Computed values

| formula | symmetry | case | functional | remark | result |
|---|---|---|---|---|---|
| HfZr4Ag | P4/mmm | - | PET-OMat-S (machine-learned potential) | - | softest optical mode frequency at q = 0 (negative if unstable) 60.65 cm⁻¹ |
| LaPdSn | Pnma | (001) surface, 4.0 Å film | hybrid DFT (HSE06) | - | WF 2.72 eV |
| hexagonal Bi1 Ca1 Cu1 | P6_3mc, hexagonal | - | hybrid DFT (HSE06) | doubtful: it includes the strain energy of another functional's geometry | ΔE_f -0.60 eV/atom |
| orthorhombic ordered InSe0.5S0.5 | Pmn2_1, orthorhombic | sheet, 1L | HSE06+BSE | - | E_b^exc of the direct-exciton ground state 0.572 eV |